Calculated properties

Formula, Symmetry, Theory, Remark, Result
monoclinic C₂H₄AgN₅O₅, "Cc, monoclinic", r2SCAN+rVV10, -, single-crystal elastic constant C44 7.0 GPa; single-crystal elastic constant C55 11.5 GPa; single-crystal elastic constant C66 7.3 GPa; single-crystal elastic constant C15 -6.1 GPa; single-crystal elastic constant C25 -0.8 GPa; single-crystal elastic constant C35 -0.6 GPa
monoclinic SnCuLa₂O₆, "P2₁/m, monoclinic", r2SCAN meta-GGA, -, energy separation to the next valence band of the same spin 0.19 eV
tetragonal IrFeMn₂, "I4̄m2, tetragonal", r2SCAN meta-GGA, -, "abs. cross section per particle volume (small sphere in water, 400–700 nm) 10 μm²/μm³; abs. cross section per particle volume (small sphere in water, 700–1350 nm) 2.9 μm²/μm³"
RbV2O6H, C2/c, r2SCAN meta-GGA, -, "H 1s orbital occupancy per atom 0.3; hydrogen 1s band centre (filled states only, valence band top at zero) -6.09 eV"
monoclinic AcCN₂Br, "P2₁/m, monoclinic", r2SCAN meta-GGA, -, mean net atomic charge of Ac from Bader analysis 2.27 e; mean net atomic charge of C from Bader analysis 1.74 e; mean net atomic charge of N from Bader analysis -1.64 e; mean net atomic charge of Br from Bader analysis -0.74 e
cubic Cu₃SbSe₄, "P4̄3m, cubic", r2SCAN meta-GGA, -, ε′(633 nm) 6.1; imaginary part of the relative permittivity at 633 nm 6.8
monoclinic NiCuLi₂O₄, "C2/c, monoclinic", r2SCAN+U, -, E_hull 38 meV atom⁻¹; D_calc 4.73 g/cm³
Y5HfN6, C2/m, r2SCAN meta-GGA, -, mean net atomic charge of Y from Bader analysis 1.91 e; mean net atomic charge of Hf from Bader analysis 2.29 e; mean net atomic charge of N from Bader analysis -1.97 e
tetragonal AlCrRu₂, "P4/mmm, tetragonal", r2SCAN meta-GGA, -, Ru 4d orbital occupancy per atom 7.4; Ru 4d-band center vs. EF (occupied states) -2.81 eV; Cr 3d orbital occupancy per atom 4.9; Cr 3d-band center vs. EF (occupied states) -2.47 eV; Al 3p orbital occupancy per atom 2.1; Al 3p-band center vs. EF (occupied states) -3.94 eV
tetragonal Ir₅RhLa₈, "I4̄, tetragonal", r2SCAN meta-GGA, -, Bader volume averaged over La sites 22.3 Å³; Bader volume averaged over Rh sites 29.2 Å³; Bader volume averaged over Ir sites 31.1 Å³
tetragonal CuFeLa₂N, "P4/mmm, tetragonal", r2SCAN meta-GGA, -, Fermi-level density of states 0.68 per eV per atom
NaSmMgCl6, P-31c, HSE06 hybrid DFT, 4f levels left out, computed band-gap energy 6.16 eV